First-principles data

When BiC2SnY4 (11-20) in P-6m2 (7.2 Å film) is calculated with hybrid DFT (HSE06) (remark: doubtful: it includes the strain energy of another functional's geometry), the surface energy is 1.06 J/m².
When the (110) surface of CaSiN2 in I-42d (3.7 Å film) is calculated with DFT (r2SCAN), the surface energy is 1.61 J/m².
We ran optPBE-vdW on AgIn2Sr (11-20) in R-3m (9.3 Å film) and found that its surface energy is 0.67 J/m².
We ran hybrid DFT (HSE06) on Au2BiCu2Sn3 (11-20) in P3m1 (6.4 Å film) (remark: doubtful: it includes the strain energy of another functional's geometry) and found that its surface energy is 0.69 J/m².